{"compound": "decomposition of surface-bound MoO2Br2 to surface-bound MoOBr2 and O on Mo(110) with 7.1 coadsorbed NH per nm²", "system": "1.12 nm² cell", "method": "optB88-vdW//rev-vdW-DF2", "remark": "the same calculation in rev-vdW-DF2 missed its lab check on clean surfaces' barriers; the layer rearranges into a higher form than its reference, and a lower one may exist; the layer has a lower arrangement that the search missed; the search may have missed a lower arrangement of the layer", "activation barrier from the adsorbed reactant [eV]": 0.46}